Simulation summary

PBE predicts that Sr2ZrNbO6 (I4/m) (remark: doubtful: it includes the strain energy of another functional's geometry) has a heat of formation of -3.1 eV/atom.